Within optB88-vdW//r2SCAN+rVV10, the reaction ZrCp(NMe2)3 → Zr(C5H5)(NMe2)2* + NMe2* (ZrCp(NMe2)3 = (cyclopentadienyl)tris(dimethylamido)zirconium) at a full inhibitor layer of butanethiol (bound by BuSH → C4H9S* + ½ H2; 5.6 per nm²), less one molecule per cell, on clean TiN(100) (1.78 nm² surface unit cell) (remark: not checked against measurements; from a constrained structure, not a true saddle; the inhibitors move aside, over an unknown barrier; the reference layer relaxed to a lower form) is found to have a TS energy relative to separated reactants of 4.75 eV and an increase in TS energy caused by the inhibitor, relative to the uninhibited surface, each at its best site of 6.18 eV.
The reaction O-H* + HfCl4 → O-HfCl3* + HCl at a full inhibitor layer of methanethiol (bound by MeSH + OH* → CH3S* + H2O; 3.3 per nm²), less one molecule per cell, on a-HfO<sub>2</sub> with a surface OH coverage of 6.7 per nm² (1.19 nm² surface unit cell) was studied in r2SCAN+rVV10 (remark: not checked against measurements; from a constrained structure, not a true saddle; one patch of a glass that a learned potential made), where its TS energy relative to separated reactants equals -0.63 eV and its increase in TS energy caused by the inhibitor, relative to the uninhibited surface, each at its best site equals 1.02 eV.
Within r2SCAN+rVV10, the reaction [C5H14NSi]* + Si(OH)(OtBu)3 → OH* + [C5H14NSi]Si(OtBu)3* (Si(OH)(OtBu)3 = tris(tert-butoxy)(hydroxy)silane) at a full inhibitor layer of (dimethylamino)trimethylsilane (bound by SiMe3(NMe2) → SiC5H14N* + ½ H2; 2.0 per nm²) on bare W(110) (1.48 nm² cell) (remark: not checked against measurements; from a constrained structure, not a true saddle) is found to have a TS energy relative to separated reactants of 3.71 eV and an activation energy from the adsorbed state of 4.56 eV.
The reaction Hf(NMe2)4 → Hf(NMe2)3* + NMe2* (Hf(NMe2)4 = tetrakis(dimethylamido)hafnium) at a full inhibitor layer of CF3C2H4SH (bound by CF3C2H4SH → C3H4SF3* + ½ H2; 5.7 per nm²), less one molecule per cell, on bare Ru(0001) slab (1.57 nm² surface unit cell) was studied in r2SCAN+rVV10 (remark: not checked against measurements; a surface atom is drawn up, over an unknown barrier; from a constrained structure, not a true saddle; the reference layer relaxed to a lower form), where its TS energy relative to separated reactants equals 5.54 eV, its activation energy from the adsorbed state equals 6.11 eV and its increase in TS energy caused by the inhibitor, relative to the uninhibited surface, each at its best site equals 8.73 eV.
Within optB88-vdW//r2SCAN+rVV10, the reaction AlHMe2 → AlHMe* + Me* (AlHMe2 = hydridodimethylaluminium) at a full inhibitor layer of aniline (bound by aniline → C6H6N* + ½ H2; 5.4 per nm²) on bare Cu(111) slab (1.48 nm² surface unit cell) (remark: not checked against measurements; an inhibitor lifts off the surface, over an unknown barrier; from a constrained structure, not a true saddle; includes a rearrangement of the surface; other bonds change too; the inhibitors move aside, over an unknown barrier; the top may be a constrained point on the way into the layer) is found to have a TS energy relative to separated reactants of 0.28 eV and an increase in TS energy caused by the inhibitor, relative to the uninhibited surface, each at its best site of 1.03 eV.
Within ωB97M-V//r2SCAN+rVV10, the reaction O-[C3H9Si]* + AlH3(NMe3) → O-AlH2(NMe3)* + [C3H9Si]H (AlH3(NMe3) = trihydrido(trimethylamine)aluminium) at a full inhibitor layer of (dimethylamino)trimethylsilane (bound by SiMe3(NMe2) + H* → SiC3H9* + C2H7N; 2.8 per nm²), less one molecule per cell, on amorphous SiO2 with 4.1 OH per nm² (1.45 nm² cell) (remark: not checked against measurements; from a constrained structure, not a true saddle; one patch of a glass that a learned potential made; the slab has a lower form) is found to have a TS energy relative to separated reactants of 0.31 eV and an activation energy from the adsorbed state of 0.99 eV.
Within r2SCAN+rVV10, the reaction O-H* + HfCl4 → O-HfCl3* + HCl at a full inhibitor layer of (dimethylamino)trimethylsilane (bound by SiMe3(NMe2) + H* → SiC3H9* + C2H7N; 2.8 per nm²) on model of the native oxide film on cobalt, wurtzite CoO(0001) with bridging OH at a surface density of 5.7 nm⁻² (1.40 nm² surface unit cell) (remark: not checked against measurements; from a constrained structure, not a true saddle; the inhibitors move aside, over an unknown barrier; the top may be a constrained point on the way into the layer) is found to have a TS energy relative to separated reactants of 0.97 eV and an increase in TS energy caused by the inhibitor, relative to the uninhibited surface, each at its best site of 3.49 eV.
The reaction Al(iBu)3 → Al(iBu)2* + iBu* (Al(iBu)3 = triisobutylaluminium) at a full inhibitor layer of butanethiol (bound by BuSH → C4H9S* + ½ H2; 5.9 per nm²) on bare Mo(110) slab (1.54 nm² surface unit cell) was studied in optB88-vdW//r2SCAN+rVV10 (remark: not checked against measurements; a surface atom is drawn up, over an unknown barrier; from a constrained structure, not a true saddle; its electronic state is in doubt; the inhibitors move aside, over an unknown barrier), where its TS energy relative to separated reactants equals 7.55 eV, its activation energy from the adsorbed state equals 8.50 eV and its increase in TS energy caused by the inhibitor, relative to the uninhibited surface, each at its best site equals 10.09 eV.
Within rev-vdW-DF2//r2SCAN+rVV10, the reaction [C7H5O2]* + Hf(NMe2)4 → NMe2* + [C7H5O2]Hf(NMe2)3 (Hf(NMe2)4 = tetrakis(dimethylamido)hafnium) at a full inhibitor layer of benzoic acid (bound by PhCOOH + NH2* → C7H5O2* + NH3; 4.3 per nm²) on amorphous Si<sub>3</sub>N<sub>4</sub>, surface groups: 4.3 NH<sub>2</sub>/nm² + 4.3 NH/nm² (1.16 nm² surface unit cell) (remark: not checked against measurements; from a constrained structure, not a true saddle; its edge-sharing tetrahedra may be unusually reactive; one patch of a glass that a learned potential made; the slab has a lower form) is found to have a TS energy relative to separated reactants of 9.30 eV and an activation energy from the adsorbed state of 9.97 eV.
The reaction Ru(EtCp)2 → C14H17Ru* + H* (by C-H scission; Ru(EtCp)2 = bis(ethylcyclopentadienyl)ruthenium) at a full inhibitor layer of aniline (bound by aniline → C6H6N* + ½ H2; 3.0 per nm²), less one molecule per cell, on bare Rh(111) slab (0.99 nm² surface unit cell) was studied in r2SCAN+rVV10 (remark: not checked against measurements; r2SCAN+rVV10's magnetism here may be an artefact), where its TS energy relative to separated reactants equals -0.77 eV, its activation energy from the adsorbed state equals 0.40 eV, its increase in TS energy caused by the inhibitor, relative to the uninhibited surface, each at its best site equals 1.09 eV and its ΔE<sub>rxn</sub> (separated reactants → adsorbed products) equals -1.36 eV.